DFT results

| Crystal | Symmetry | Functional | v_F [10⁵ m/s] |
|---|---|---|---|
| Ca3Pd | Pnma | r2SCAN | 3.84 |
| Zr8Ti2Sb7 | P312 | r2SCAN | 2.23 |
| Nb2V3Ga | R-3m | r2SCAN | 2.32 |